First-principles data

HSE gives LiCa₇V₄O₁₂ (P3m1, #156) a static dielectric constant κ of 11.8.

HSE gives SrNb₂Se₄ (Pbcn, #60) a theoretical smallest direct band-gap energy E_g,dir of 1.14 eV and a theoretical E_g (with SOC) of 1.05 eV.